Computed values

| Compound | Space group | Method | low-frequency dielectric constant |
|---|---|---|---|
| GeO8Si2Sn | Immm, orthorhombic | PBEsol | 14.2 |